DFT results

When SiI$_{3}$ on Ni-terminated δ-Ni$_{2}$Si(100), axes b < a < c is calculated with rev-vdW-DF2 (remark: some starts fell apart, so it may be short-lived), the shortest I–Ni bond length between adsorbate and surface is 2.55 Å, the shortest Si–Ni bond length between adsorbate and surface is 2.21 Å and the longest I-Si bond length in the adsorbate is 2.76 Å.